Calculated properties

H atom loss on electron ionization of gaseous As(O)H2 leaving a rearranged As(O)H⁺ cation and 2 free electrons by PBE0-D3(BJ)//ωB97X-D3(BJ) (remark: not checked against measurements) → minimum energy thermochemically required for the reaction at 0 K 9.89 eV